Crystal; Symmetry; System; Method; Remark; Electron affinity [eV]; measured
Hf2Ti2SnS10; C2/m; sheet, 1 layer; rev-vdW-DF2; -; 5.93; -
Cs3IrH6; Fm-3m; (110) surface, 12.7 Å film; TM; -; 1.48; -
tetragonal HfO2; -; (100) facet, 7.1 Å film; r²SCAN; -; 1.78; HfO2 (phase not stated): electron affinity = 2.5 eV
MgPb2SSe2; Imm2; (100) facet, 10.2 Å film; DFT-LDA; -; 4.31; -
Hg2MgS3; Cmc2_1; (100) facet, 6.1 Å film; N12; -; 3.78; -
Hg2S3SeZn2; Cm; (010) facet, 10.0 Å film; WC; -; 4.10; -
HfSnPtS6; P312; sheet, 1 layer; rVV10; -; 5.22; -
O6Os2Sr; P-31m; (10-11) facet, 3.4 Å film; vdW-DF3-opt2; -; 4.42; -
KTe; P6_3/mmc; (11-20) facet, 8.3 Å film; r²SCAN; -; 2.94; -
AgInSeTe; R3m; (11-20) surface, 8.9 Å film; BEEF-vdW; -; 4.96; -
C3Si2Ti; Imm2; (010) facet, 9.6 Å film; optB86b-vdW; -; 5.39; -
Mg6SSe5; C2/m; (010) facet, 5.7 Å film; HSE; -; 4.06; -
AuO; C2/c; (001) surface, 5.1 Å film; HSE; -; 5.74; -
Be2P2Sr; I4/mmm; (101) facet, 10.5 Å film; HSE; -; 3.71; -
Al2GaN3; Cc; (010) facet, 4.7 Å film; r2SCAN+rVV10+SOC; -; 3.58; -
Br4HK5; I4/mmm; (110) facet, 13.0 Å film; HSE; -; 1.00; -
K2NaNbO4; I-4; (100) surface, 14.3 Å film; HSE12s; -; 1.92; -
F7In3Se; -; nanosheet; WC; doubtful; 4.49; -
Cs2RbGaF6; Fm-3m; (110) surface, 9.7 Å film; r²SCAN; -; 1.34; -
Ca2Ni3O8; C2/m; (110) facet, 5.0 Å film; r²SCAN; -; 4.85; -
O3Sr; Aea2; (100) facet, 11.7 Å film; r2SCAN+SOC; -; 1.44; -
Al2S3; -; sheet; HISS; -; 3.36; -
CsHSe; P2_1/m; (110) facet, 10.8 Å film; mBEEF; -; 1.28; -
Se2Te; C2; nanosheet, 5 layers; DFT-LDA; -; 4.29; -
BrHHfSe; R3m; nanosheet, 3 layers; rVV10; doubtful; 6.21; -
CdKNaS4Sn; I-4; (100) facet, 17.4 Å film; SCAN+rVV10; -; 3.98; -
Tl2Cu2HfS4; C2/m; (010) surface, 7.4 Å film; HSE; -; 3.31; -
trirutile Bi2MgO6; -; (001) facet, 19.6 Å film; PBEsol+D3(BJ); -; 6.56; -
Al2AsIn2P3; P3m1; (11-20) facet, 6.1 Å film; GGA-PBEsol; -; 4.45; -
Br2NbS2; -; tellurium on the bromine site in a sheet, 1 in 12; HSE; doubtful; 4.82; -
AlH6Nd; R-3m; (11-20) facet, 6.3 Å film; v2-sregTM; -; 4.06; -
CuGeNO; Pmc2_1; (010) facet, 20.2 Å film; SOGGA; -; 4.75; -